DFT results

Boltzmann equation in r²SCAN, with Si's mass set to 300 run on antifluorite Ca2Si, temperature: 300, mass of: Si, mass: 300.0 finished: relative coherence contribution to the lattice thermal conductivity at 300 K (BTE, r2SCAN, one element's mass changed) = 4.74 %, Γ_4ph/Γ_total of heat-carrying phonons at 300 K (r2SCAN, BTE, mass of one element changed) = 3.8 %, phonon mean free path at 50% cumulative lattice thermal conductivity at 300 K (BTE, r2SCAN, one element's mass changed) = 12.1 nm, lattice thermal conductivity along the a axis at 300 K from the Boltzmann transport equation in r2SCAN with the atomic mass of one element changed = 4.18 W m⁻¹ K⁻¹, r2SCAN lattice thermal conductivity κ_lat in the b direction at 300 K from the Boltzmann transport equation with one element's mass altered = 4.18 W m⁻¹ K⁻¹, lattice thermal conductivity along the c axis at 300 K (BTE, r2SCAN, one element's mass modified) = 4.18 W m⁻¹ K⁻¹